| crystal | symmetry | theory | remark | mixing energy relative to NbAsP and TaAsP in the Cm structure [meV/atom] |
|---|---|---|---|---|
| ordered Ta0.75Nb0.25AsP | Cm | DFT (LDA) | doubtful: it includes the strain energy of another functional's geometry | 3.632 |